{"formula": "wurtzite gallium nitride", "case": "complex formed by an Al atom occupying a Ga lattice site and interstitial N (Al_Ga–Nᵢ), charge 0, spin 1/2, about C1 symmetry, nucleus: Ga with 4 N at 1.91 to 1.95 Å, 5.38 Å from the atom with the most spin", "xc": "r2SCAN on HSE06 geometries", "remark": "the isotropic part lacks core polarization; in a test radical the isotropic part was over 25% off the all-electron value", "⁶⁹Ga isotropic hyperfine coupling [MHz]": 9.86, "b(⁶⁹Ga) (axial hf term, A∥ = a + 2b) [MHz]": 1.14}